Computed values

PBE run on RuRhCoAl3 (Amm2) (remark: doubtful: it includes the strain energy of another functional's geometry) finished: formation energy = -0.78 eV/atom
PET-OMAD-S (machine-learned potential) run on Li2SrGeS4 (I-42m) finished: formation energy = -1.29 eV/atom
r2SCAN run on HfNbW2O8 (Pmmm) (remark: doubtful: it includes the strain energy of another functional's geometry) finished: formation energy = -2.50 eV/atom
r2SCAN run on Ta2WPtSi2Ge2 (Pm) (remark: doubtful: it includes the strain energy of another functional's geometry) finished: formation energy = -0.02 eV/atom
PBE run on Al3As2P (Cmc2_1) finished: formation energy = -0.53 eV/atom
LDA run on gamma-GaSe (R3m) (remark: doubtful: it includes the strain energy of another functional's geometry) finished: formation energy = -0.53 eV/atom [experimental value: GaSe (phase not stated): formation enthalpy -146.4 kJ/mol (298 K)]
r2SCAN run on Ti3Mo3Al2C4 (P3m1) finished: formation energy = -0.66 eV/atom
PBE run on Li4SiGeO6 (Cm) finished: formation energy = -2.23 eV/atom
LDA run on In3AlGa2N6 (Cm) (remark: doubtful: it includes the strain energy of another functional's geometry) finished: formation energy = -0.55 eV/atom
PET-OMAD-S (machine-learned potential) run on TiAl3-type NbGa3 finished: formation energy = -0.36 eV/atom
PBE run on IrWO5 (Amm2) (remark: doubtful: it includes the strain energy of another functional's geometry) finished: formation energy = -1.37 eV/atom
PBE run on Cd3SeTe2 (Cm) finished: formation energy = -0.50 eV/atom
PBEsol run on Sn5Si3 (P-43m) finished: formation energy = 0.13 eV/atom
r2SCAN run on BaN2 (C2/c) finished: formation energy = -0.66 eV/atom [experimental value: formation enthalpy -41 kcal/mol (298 K)]
PBEsol run on Ti2TaNi2PdGe3 (Amm2) finished: formation energy = -0.63 eV/atom
PBEsol run on rhombohedral perovskite BiAlO3 (remark: doubtful: it includes the strain energy of another functional's geometry) finished: formation energy = -2.22 eV/atom
LDA run on Ca2CuO2Cl2 (I4/mmm) finished: formation energy = -2.39 eV/atom
PET-MAD-S 1.6 (machine-learned potential) run on Ge2Sb2S2Te3 (Cm) finished: formation energy = -0.07 eV/atom
PBE+D3(BJ) run on InGa5Te6 (Cm) finished: formation energy = -0.29 eV/atom
PBEsol run on hexagonal Li3P (P6_3/mmc) finished: formation energy = -0.70 eV/atom
SevenNet-0 (machine-learned potential) run on Cd5SeTe4 (R3m) finished: formation energy = -0.51 eV/atom
PBE+D3(BJ) run on vulcanite (CuTe) (Pmmn), 2D slab, layer number N = 1 finished: formation energy = 0.09 eV/atom
PET-OMAD-S (machine-learned potential) run on Ta2NbTe6 (Cm) finished: formation energy = -0.40 eV/atom
LDA run on CuP2 (P2_1/c) (remark: doubtful: it includes the strain energy of another functional's geometry) finished: formation energy = -0.16 eV/atom [experimental value: formation enthalpy -29 kcal/mol (298 K)]